Calculated properties

HSE predicts that a Ga vacancy near the interface of SiO2 on the polar faces of GaN (3.9 Å into the GaN from interface 2, the N face, (000-1), of GaN against SiO2, at a site bonded to 4 N) (remark: one site in one model; the defect moves or rebonds away from this site; this method missed its lab check) has an isotropic N-14 hyperfine coupling of the atom with the most spin (charge state +2) of 53.2 MHz.